Calculated properties

At the r²SCAN level, Al1 Na1 S1 Se1 (Cc) shows an effective mass of holes in the b direction of 1.5 m_e, a mh at 3° to the (100) plane normal of 1.7 m_e and an effective mass of holes at 3° to the c-axis of 2.7 m_e.
According to r2SCAN+rVV10, Se4 Sn2 U1 (Pbam) has a hole effective mass along the c axis of 0.73 m_e.
According to r²SCAN, K2 Na1 O8 (P-1) has a hole mass 14° off [011] of 1.5 m_e, a mh at 13° to [100] of 7.0 m_e and a hole mass 20° off [11−1] of 14 m_e.
According to r²SCAN, Cu1 F5 Mg1 (Immm) has an effective mass of holes in the b direction of 1.6 m_e, a hole effective mass along the c axis of 10 m_e and a m*h,a of 29 m_e.
According to r2SCAN+U, FeAl2O4 (Imma) has a hole effective mass along the c axis of 8.0 m_e and an effective mass of holes in the b direction of 21 m_e.
At the r2SCAN+rVV10 level, Ag1 Fr3 K2 Sb2 (R-3m) shows a hole effective mass in the ab plane of 1.8 m_e and a hole effective mass along the c axis of 1.1 m_e.
At the r²SCAN level, F6 Fr2 Ga1 Li1 (P-3m1) shows a hole effective mass in the ab plane of 22 m_e and a hole effective mass along the c axis of 14 m_e.
According to r²SCAN, NaInOSe (Pmc21) has a m*h,a of 1.4 m_e, a hole effective mass along the c axis of 2.2 m_e and an effective mass of holes in the b direction of 3.7 m_e.
According to r2SCAN+U+rVV10, Cl8 Co4 Cs1 (P3) has a hole effective mass along the c axis of 1.9 m_e.
At the r2SCAN+rVV10 level, Sn2 Sr1 Te3 (Pmc21) shows a hole effective mass along the c axis of 0.32 m_e, an effective mass of holes in the b direction of 0.57 m_e and a m*h,a of 1.4 m_e.
According to r2SCAN+rVV10, S4 Sn1 Te1 (P2/m) has a mh at 12° to [100] of 0.45 m_e, an effective mass of holes in the b direction of 0.61 m_e and a hole eff. mass (12° from ab-plane normal) of 2.0 m_e.
At the r2SCAN+rVV10 level, Cd(HSO4)2 (P21/c) shows a m*h,a of 5.0 m_e and an out-of-plane hole effective mass (⊥ ab) of 28 m_e.
According to r2SCAN+rVV10, CsAmI3 (Cmcm) has a m*h,a of 2.7 m_e, a hole effective mass along the c axis of 4.7 m_e and an effective mass of holes in the b direction of 27 m_e.
At the r2SCAN+rVV10 level, C6H14F4N2O2Zr (P-1) shows a hole mass 13° off [111] of 3.8 m_e, a hole mass 20° off [01−1] of 17 m_e and a mh at 11° to [100] of 31 m_e.
At the r2SCAN+rVV10 level, Se4 Tl2 Zn1 (I-4) shows a hole effective mass in the ab plane of 0.56 m_e and a hole effective mass along the c axis of 0.70 m_e.
According to r²SCAN, K1 O12 P3 Zr2 (R-3c) has a hole effective mass in the ab plane of 1.8 m_e and a hole effective mass along the c axis of 6.0 m_e.